Q: What does HSE06 hybrid DFT give for the (011) surface of C24H32CuN4O6 (P-1) (terminated by H (out of 3 H) over 2 H (out of 3 H) and 2 H, from the bulk band edges)?
A: The E_vac − E_VBM is 5.99 eV.

Task: estimate the HSE06 hybrid DFT result for the (101) surface of La5Li5Si4N12 (P-4b2) (terminated by Li over La, N, LiSi (out of LiLaSiN2) and N, from the bulk band edges).
Answer: E_vac − E_VBM 4.17 eV